PBEsol on HSE06 geometries run on C in Fd-3m, Co on C's site, charge -2, spin 3/2, about Td symmetry, nucleus: Co with 4 C at 1.78 Å, part of the defect and with the most spin (remark: transition-metal guests' couplings missed their lab check; the orbital term is left out, and may be large) finished: ⁵⁹Co isotropic hyperfine parameter a = -29.1 MHz, anisotropic ⁵⁹Co hyperfine parameter b (A∥ = a + 2b) = 0.00 MHz
DD-PBE0 on HSE06 geometries run on tetragonal SrTiO3 in I4/mcm, Co on Ti's site, charge 0, spin 1/2, about C1 symmetry, nucleus: Co with 6 O at 1.82 to 1.95 Å, part of the defect and with the most spin (remark: transition-metal guests' couplings missed their lab check; some of the distortion may be the host's own; the orbital term is left out, and may be large) finished: ⁵⁹Co isotropic hyperfine parameter a = -116 MHz, anisotropic ⁵⁹Co hyperfine parameter b (A∥ = a + 2b) = -171 MHz
PBEsol on HSE06 geometries run on anatase (titanium dioxide), Co atom occupying a Ti lattice site (Co(Ti)), charge +2, spin 3/2, about C1 symmetry, nucleus: Co with 6 O at 1.76 to 1.93 Å, part of the defect and with the most spin (remark: transition-metal guests' couplings missed their lab check; a lower, rearranged state exists; another electronic state than HSE06's; the orbital term is left out, and may be large) finished: ⁵⁹Co isotropic hyperfine parameter a = -74.5 MHz, anisotropic ⁵⁹Co hyperfine parameter b (A∥ = a + 2b) = -21.3 MHz